Computed values

compound; case; functional; remark; result
surface step chd* → cyclo[CH2CHCHCHCHCH]* + H* on the Ru(0001) surface carrying 5.9 preadsorbed CH3 per nm²; 1.02 nm² cell, chd: 1,3-cyclohexadiene; RPBE//rev-vdW-DF2; the reactant is unbound in this method, so this means little; activation barrier from the adsorbed reactant 0.37 eV
the reaction Rh(C2H4)2(acac)* → Rh(CH3C(O)CHC(CH2)O)(C2H4)2* + H* on Rh(211) precovered with 1.7 acac per nm²; 1.78 nm² cell, acac: acetylacetonate; RPBE//rev-vdW-DF2; the reactant is unbound in this method, so this means little; activation barrier from the adsorbed reactant 0.89 eV
Al(CH3)2–H bond-breaking step AlH(CH3)2* → Al(CH3)2* + H* on Al-terminated RuAl(100) with 11.2 CO nm⁻² preadsorbed; surface cell area 1.07 nm²; r2SCAN+rVV10//rev-vdW-DF2; "the same calculation in rev-vdW-DF2 missed its lab check on clean surfaces' barriers; an adsorbed state may be short-lived; the surface itself rearranges; the layer rearranges into a higher form than its reference, and a lower one may exist"; activation barrier from the adsorbed reactant 1.00 eV
dissociation of adsorbed CCHCHCHO into adsorbed CHCHCHC and O on Pt(111); -; optB88-vdW//rev-vdW-DF2; the same calculation in rev-vdW-DF2 missed its lab check; activation barrier from the adsorbed reactant 1.55 eV
the reaction CH2CCHCC* → CH2CCH* + C2* on Al/Cu-terminated η2-CuAl(001) (axes b < c < a); -; rev-vdW-DF2; "this method missed its lab check; the surface itself rearranges"; activation barrier from the adsorbed reactant 1.75 eV
the reaction CH2NH* → CHNH* + H* on Al-terminated NiAl(100); -; RPBE//rev-vdW-DF2; -; "activation barrier from the adsorbed reactant 0.77 eV; energy of the transition state relative to the gas-phase reactant -1.37 eV"
(CH3)2NNH2* → CH3N(CH2)NH2* + H* on Mo(110) precovered with 2.9 (CH3)3CN/nm²; surface cell area 1.75 nm²; RPBE//rev-vdW-DF2; the reactant is unbound in this method, so this means little; activation barrier from the adsorbed reactant 0.97 eV
reaction Ni(iPr-dad)2* → Ni(CH3CH(CH3)NCHCHNC(CH3)CH3)(iPr-dad)* + H* on Ni/Si-terminated NiSi(111) precovered with 2.6 H per nm²; 1.54 nm² cell, iPr-dad: 1,4-diisopropyl-1,4-diazabutadiene; optB88-vdW//rev-vdW-DF2; the same calculation in rev-vdW-DF2 missed its lab check on clean surfaces' barriers; activation barrier from the adsorbed reactant 0.49 eV